C-doped Σ5 (210)[001] symmetric tilt grain boundary in fcc Ir, interstitial solute, N/A = 1.21 nm⁻² / DFT-r2SCAN / minimum C-Ir distance 2.04 Å / net Bader charge of the C solute atom -0.63 e / GB expansion along the plane normal, referenced to the clean GB 0.06 Å